Simulation summary

B3LYP-D4/C-PCM gives the intermediate in the aqueous cleavage of the Si-H bond of Si(SiH3)F2-H (a cluster model of silicon) by water (helped by NH3) (3 further explicit waters, etchant at 1 mol/L, associative path; at this point: adduct) an internuclear distance of the scissile Si–H bond to the leaving group of 1.483 Å, a new Si–O bond length of 1.697 Å and an angle between the newly formed bond and the leaving-group bond of 117 °. B3LYP-D4/C-PCM gives the transition state in the aqueous oxidation of the Si-H bond of Si-H on the dimer of a nine-atom cage cut from Si(100) and capped with H (a cluster model of silicon) by peracetic acid with HF (3 further explicit waters, etchant at 1 mol/L, its parts already together, one-step oxidation; at this point: Si-O forms, H-O forms, Si-H breaks, O-O breaks and 4 H transfers) an internuclear distance of the scissile Si–H bond to the leaving group of 1.559 Å, an unsigned wavenumber of the imaginary mode of 583 1/cm, a Si···O distance for the bond being formed of 1.825 Å and a ∠(incoming group···central atom–leaving group) of 63 °. ωB97X-D3(BJ) gives RuH2(PF3)3 + SiH2Cl2 → RuH3(SiHCl2)(PF3)3 (gas phase, oxidative addition) a Si···H distance for the cleaved bond in the product of 2.03 Å, a Mayer bond order of the broken Si-H bond in the product of 0.23, a length of the newly formed Ru–Si bond in the product of 2.36 Å, a Mayer bond order of the product's new ruthenium–silicon bond of 0.71, a length of the newly formed Ru–H bond in the product of 1.64 Å and a Mayer bond order of the product's new ruthenium–hydrogen bond of 0.65. B3LYP-D4/C-PCM predicts that the first transition state in the aqueous oxidation of the Si-H bond of Si(SiH3)3-H (a cluster model of silicon) by HO2⁻ (2 further explicit waters, etchant at 1 mol/L, multistep oxidation; at this point: Si-O forms) has an internuclear distance of the scissile Si–H bond to the leaving group of 1.543 Å, an unsigned wavenumber of the imaginary mode of 67 1/cm, a Si···O distance for the bond being formed of 2.228 Å and a ∠(incoming group···central atom–leaving group) of 177 °. B3LYP-D4/C-PCM gives the second transition state in the aqueous cleavage of the Si-H bond of Si(OSiH3)(SiH3)2-H (a cluster model of silicon's native oxide) by F⁻ with NH4⁺ (3 further explicit waters, etchant at 1 mol/L, its parts already together, associative path; at this point: Si-H breaks and H transfer) an internuclear distance of the scissile Si–H bond to the leaving group of 1.966 Å and an unsigned wavenumber of the imaginary mode of 552 1/cm. B3LYP-D4/C-PCM predicts that the first transition state in the aqueous cleavage of the Si-H bond of SiH-H on an edge of a ten-atom cage cut from silicon and capped with H, as on a (100) face (a cluster model of silicon) by HF2⁻ (3 further explicit waters, etchant at 1 mol/L, associative path; at this point: Si-F forms and 2 H transfers) has an internuclear distance of the scissile Si–H bond to the leaving group of 1.486 Å, an unsigned wavenumber of the imaginary mode of 162 1/cm, a Si···F distance for the bond being formed of 2.157 Å and a ∠(incoming group···central atom–leaving group) of 79 °. B3LYP-D4/C-PCM gives the first transition state in the aqueous cleavage of the Si-H bond of SiH(NH2)2-H (a cluster model of hydrogen-rich nitride or polysilazane) by F⁻ (3 further explicit waters, etchant at 1 mol/L, associative path; at this point: Si-O forms and 2 H transfers) an internuclear distance of the scissile Si–H bond to the leaving group of 1.493 Å, an unsigned wavenumber of the imaginary mode of 1030 1/cm, a Si···O distance for the bond being formed of 1.937 Å and a ∠(incoming group···central atom–leaving group) of 85 °. ωB97X-D3(BJ) gives the gas-phase abstraction pathway from SiHCl3 + F to SiCl3 + HF a R_Si–H (reacting bond in reactant 1) of 1.47 Å, a Mayer bond order of the first reactant's reacting silicon–hydrogen bond of 0.94 and a Si partial charge in the first reactant (Hirshfeld scheme) of 0.35 e.